Calculated properties

## Al diffusion along the Σ7 (321)[-111] symmetric tilt grain boundary in fcc Ir
GGA-PBEsol results
remark: the same calculation in r2SCAN missed its lab check
activation energy including any defect formation (along [-111]): 2.69 eV
activation energy including any defect formation (along [1-45]): 2.88 eV
activation energy in the easiest direction minus the bulk's: -1.75 eV
activation energy in the easiest direction minus the bulk's, plus the segregation energy: -1.94 eV

## O vacancy near the interface of SiO2 on Si3N4 (model 2), 4.2 Å into the amorphous SiO2 from interface 1, at a site bonded to 2 Si
r²SCAN results
remark: one site in one model; shallow levels aren't counted
stable charge across the gap of amorphous Si3N4: 0.00 e

## (001)-oriented anatase TiO2 after surface hydroxylation (4.7 × 10¹⁴ terminal OH groups/cm²), O atom (bonded to C, and to Ti of the surface) of intact adsorbed butanal, coverage 0.78 per nm²
r2SCAN ΔSCF on r2SCAN+rVV10 geometries results
remark: the real surface's full reconstruction is left out; at best metastable, as a reacted form is lower; a bond of the surface opens
core-level O 1s binding energy (from the vacuum level of the adsorbate-free surface, calibrated to one measured line): 536.98 eV
core-level O 1s binding-energy shift (relative to the substrate's own line): 1.33 eV
initial-state part of the O 1s shift (relative to the substrate's own line): 0.35 eV
final-state (screening) part of the O 1s shift (relative to the substrate's own line): 0.98 eV

## bulk solid ZnF2 (P42/mnm), etch reaction ZnF2(s) + CH3CN(g) → ZnF2(CH3CN)(g)
HSE06-D3(BJ)//r2SCAN+rVV10 results
remark: only r2SCAN+rVV10 has a lab check's verdict
overall reaction energy per atom removed: 1.93 eV

## elementary step Rh(CH2CHCH2)2* + O* → Rh(CH2CHCH2)* + CH2CH(CH2)O* on Rh(100)
harmonic transition-state theory on optB88-vdW//rev-vdW-DF2 results
remark: the same calculation in rev-vdW-DF2 missed its lab check on barriers; only an estimate, as no saddle converged
log10 of the forward rate constant in s⁻¹ (200 °C, per site at unit coverages): 0.6
log10 of the forward rate constant in s⁻¹ (300 °C, per site at unit coverages): 2.6
log10 of the forward rate constant in s⁻¹ (400 °C, per site at unit coverages): 4.0
log10 of the backward rate constant in s⁻¹ (300 °C, per site at unit coverages): 8.3

## WCl6/SiH(CH3)3 process for W, WCl6(g) + 6 SiH(CH3)3(g) → W(s) + 6 SiCl(CH3)3(g) + 3 H2(g)
optB88-vdW//rev-vdW-DF2 results
remark: this method missed its lab check, putting depositions too far uphill
electronic reaction energy: -4.65 eV
reaction free energy with each gas at 1 bar (200 °C): -5.81 eV
reaction free energy with each gas at 1 bar (300 °C): -6.03 eV
reaction free energy with each gas at 1 bar (400 °C): -6.26 eV

## the reaction CCHCHCC* → CCHCHC* + C* on Al/Ru-terminated RuAl(110)
RPBE//rev-vdW-DF2 results
remark: not checked against measurements
reaction energy (each species adsorbed separately): -0.17 eV

## ordered Hf0.5Zr0.5O2 (Pc), (Y_Zr + W_Hf) complex, polar orthorhombic phase, Hf and Zr in alternate (001) planes, charge -1, spin 1, about C1 symmetry, nucleus: O with 1 W at 2.05 Å, 1 Hf at 2.14 Å and 1 Zr at 2.16 Å, 2.05 Å from the atom with the most spin
HSE results
isotropic ¹⁷O hyperfine coupling a: 2.31 MHz
axial ¹⁷O hyperfine coupling b (A∥ = a + 2b): 2.29 MHz
quadrupole coupling eQVzz/h of ¹⁷O: 2.82 MHz
field-gradient asymmetry η: 0.88
net spin on the atom (in its Voronoi cell): 0.072 electrons
net s spin on the atom (in its PAW sphere): -0.001 electrons

## Au (Fm-3m), in shear on (111) along [1-10], other stresses relaxed
r²SCAN results
volume change (at 9.4% shear strain): 0.2 %
volume change (at 10.5% shear strain): 0.3 %
volume change (at 14% shear strain): 0.4 %

## monoclinic HfO2 (P21/c), (Ta_Hf + C_O) complex, charge -2, spin 1/2, on the O site with 4 Hf at a mean 2.20 Å, about C1 symmetry, nucleus: O with 3 Hf at 2.13 to 2.24 Å and 1 Ta at 2.20 Å, 2.2 Å from the atom with the most spin
HSE results
principal ¹⁷O hyperfine value (smallest in size): 3.36 MHz
principal ¹⁷O hyperfine value (middle in size): 6.09 MHz
principal ¹⁷O hyperfine value (largest in size): -9.94 MHz
core-polarization part of the isotropic ¹⁷O hyperfine coupling: 1.99 MHz

## N substituting for O near the a-HfO2/a-SiO2 interface, 1.3 Å into the amorphous HfO2 from interface 1, at a site bonded to 3 Hf
HSE results
remark: one site in one model
net spin moment (charge state +3): 2 μB
length of the N atom's shortest bond, to O (charge state +3): 1.212 Å
intrinsic atomic orbital (IAO) charge of the N atom (charge state +3): -0.17 e
largest Hirshfeld spin of one atom, on N (charge state +3): 0.97 μB

## Si2Cl6* → 2 SiCl3* on I-precovered, Si-terminated NbSi2(10-12) (5.2 I nm⁻²), 1.53 nm² cell
RPBE//rev-vdW-DF2 results
remark: only an estimate, as no saddle converged
energy of the transition state relative to the gas-phase reactant: 2.75 eV

## AlN, (V_Al + Sc_Al) complex, charge -1, spin 1, about Cs symmetry, nucleus: Sc with 5 N at 1.96 to 2.73 Å, part of the defect, 4.32 Å from the atom with the most spin
PBEsol on HSE06 geometries results
net spin on the atom (in its Voronoi cell): 0.014 electrons

## subsurface interstitial F under the Si-terminated tetragonal WSi2(112) surface, the most weakly bound atom of an adsorbed layer of 9.7 F atoms/nm² (8 per cell), with the others left on the surface, most stable site up to 2.15 Å deep
r2SCAN+rVV10 on rescaled rev-vdW-DF2 geometries results
remark: the same calculation in rev-vdW-DF2 missed its lab check on pure metals; a host atom moved far off its site; metastable, as a structure with a displaced host atom lies lower; reference state: metastable, as a structure with another adatom moved lies lower
energy relative to F on the surface: 2.94 eV

## amorphous oxide of Ga and Zn in the atomic ratio 2:1, O atom (bonded to 2 Ga and 1 Zn; 3.57 Å from the defect) at interstitial H (charge +1; as a hydroxyl; nearest metals Zn at 2.4 Å, Zn at 2.5 Å, Ga at 2.6 Å, Zn at 2.7 Å and Ga at 3.0 Å)
LAK on r2SCAN geometries results
remark: such values missed their lab check; a learned potential made the glass; includes a lasting rearrangement of the glass; the sign means little, as η is near 1
quadrupole coupling C_Q of ¹⁷O: -4.91 MHz

## amorphous oxide of In and Zn in the atomic ratio 1:1, In atom (bonded to 6 O at 2.12 to 2.36 Å), defect-free, quenched sample 6
r2SCAN with semicore states results
remark: such values missed their lab check, which had only other elements; a learned potential made the glass
quadrupole coupling C_Q of ¹¹⁵In: 198 MHz